Formula, Symmetry, Case, Method, Remark, Result
NiV2Se4, "P-1, no. 2", -, PBEsol+DMFT, -, largest lasting magnetic moment of any d shell in the paramagnetic regime 0.712 μ_B; largest instantaneous d-electron local moment 1.985 μ_B; quasiparticle mass renormalisation 1.786
TiMnCo4, "F-43m, no. 216", "Co-site Al, 1 in 16", PBEsol+DMFT, -, largest lasting magnetic moment of any d shell in the paramagnetic regime 3.620 μ_B; largest instantaneous d-electron local moment 3.764 μ_B
Ti2TaGe, P4/mmm, -, PBEsol+DMFT, -, largest lasting magnetic moment of any d shell in the paramagnetic regime 0.113 μ_B; largest instantaneous d-electron local moment 1.624 μ_B; quasiparticle mass renormalisation 1.108
LaRhAsO, "P4/nmm, no. 129", "neutral Rh vacancy, 32-atom cell", PBEsol+DMFT, -, largest lasting magnetic moment of any d shell in the paramagnetic regime 0.148 μ_B; largest instantaneous d-electron local moment 1.226 μ_B
MnCoGa(110) slab, "I4mm, no. 107", 6.3 Å film, PBEsol+DMFT, -, largest lasting magnetic moment of any d shell in the paramagnetic regime 3.467 μ_B; largest instantaneous d-electron local moment 3.636 μ_B
CoCN2, "P63/mmc, no. 194", "neutral Co vacancy, 32-atom cell", PBEsol+DMFT, -, largest lasting magnetic moment of any d shell in the paramagnetic regime 0.377 μ_B; largest instantaneous d-electron local moment 1.355 μ_B
HfNi2As2, "P-3m1, no. 164", -, PBEsol+DMFT, -, largest lasting magnetic moment of any d shell in the paramagnetic regime 0.067 μ_B; largest instantaneous d-electron local moment 0.992 μ_B
Fe2NiAl3, "P4/mmm, no. 123", -, PBEsol+DMFT, -, largest lasting magnetic moment of any d shell in the paramagnetic regime 0.465 μ_B; largest instantaneous d-electron local moment 1.674 μ_B
FeCo2Pt, "P4/mmm, no. 123", -, PBEsol+DMFT, -, largest lasting magnetic moment of any d shell in the paramagnetic regime 2.289 μ_B; largest instantaneous d-electron local moment 2.634 μ_B
stannite Cu2CdGeTe4, -, "Cu-site Ti, 1 in 8", PBEsol+DMFT, -, largest lasting magnetic moment of any d shell in the paramagnetic regime 1.865 μ_B; largest instantaneous d-electron local moment 2.217 μ_B
Fe5B2Si, "I4/mcm, no. 140", -, PBEsol+DMFT, -, largest lasting magnetic moment of any d shell in the paramagnetic regime 1.149 μ_B; largest instantaneous d-electron local moment 2.031 μ_B
TiP4, Cmmm, -, PBEsol+DMFT, -, largest lasting magnetic moment of any d shell in the paramagnetic regime 0.197 μ_B; largest instantaneous d-electron local moment 1.624 μ_B; quasiparticle mass renormalisation 1.148
RuZn6, "Fm-3m, no. 225", -, PBEsol+DMFT, -, largest lasting magnetic moment of any d shell in the paramagnetic regime 0.077 μ_B; largest instantaneous d-electron local moment 1.305 μ_B; quasiparticle mass renormalisation 1.060
Cr5MnRh6(010) slab, "Cmmm, no. 65", 5.6 Å film, PBEsol+DMFT, not the ground state, largest lasting magnetic moment of any d shell in the paramagnetic regime 4.200 μ_B; largest instantaneous d-electron local moment 4.314 μ_B
Mn2Pd12BiSb, I4/mmm, -, PBEsol+DMFT, -, largest lasting magnetic moment of any d shell in the paramagnetic regime 4.136 μ_B; largest instantaneous d-electron local moment 4.207 μ_B
VMoN, P4/nmm, -, PBEsol+DMFT, -, largest lasting magnetic moment of any d shell in the paramagnetic regime 0.194 μ_B; largest instantaneous d-electron local moment 1.762 μ_B; quasiparticle mass renormalisation 1.257
Ni3Ag5, "Cmmm, no. 65", -, PBEsol+DMFT, -, largest lasting magnetic moment of any d shell in the paramagnetic regime 0.527 μ_B; largest instantaneous d-electron local moment 1.006 μ_B; quasiparticle mass renormalisation 2.818
Y6MnSn2, -, "slab cut parallel to the (10-10) plane, about 14 Å thick (on the ordered crystal's own axes), with Pb for the outermost Sn", PBEsol+DMFT, -, largest lasting magnetic moment of any d shell in the paramagnetic regime 1.068 μ_B; largest instantaneous d-electron local moment 2.494 μ_B; quasiparticle mass renormalisation 1.193
Fe4Co3Ni, "R-3m, no. 166", "neutral Ni vacancy, 32-atom cell", PBEsol+DMFT, -, largest lasting magnetic moment of any d shell in the paramagnetic regime 2.507 μ_B; largest instantaneous d-electron local moment 2.747 μ_B
Ti2Ir2Co2ZnIn, "P-4m2, no. 115", "In-site Ge, 1 in 4", PBEsol+DMFT, -, largest lasting magnetic moment of any d shell in the paramagnetic regime 0.562 μ_B; largest instantaneous d-electron local moment 1.568 μ_B
V2ZrCrN4, "Pmmm, no. 47", -, PBEsol+DMFT, -, largest lasting magnetic moment of any d shell in the paramagnetic regime 2.560 μ_B; largest instantaneous d-electron local moment 2.853 μ_B
C15 TaCo2, Fd-3m, -, PBEsol+DMFT, -, largest lasting magnetic moment of any d shell in the paramagnetic regime 0.273 μ_B; largest instantaneous d-electron local moment 1.498 μ_B
VRu2Ni, "P4/mmm, no. 123", -, PBEsol+DMFT, -, largest lasting magnetic moment of any d shell in the paramagnetic regime 0.132 μ_B; largest instantaneous d-electron local moment 1.820 μ_B; quasiparticle mass renormalisation 1.244
YMnSi, "Pnma, no. 62", "neutral Y-on-Mn antisite, 24-atom cell", PBEsol+DMFT, -, largest lasting magnetic moment of any d shell in the paramagnetic regime 3.294 μ_B; largest instantaneous d-electron local moment 3.498 μ_B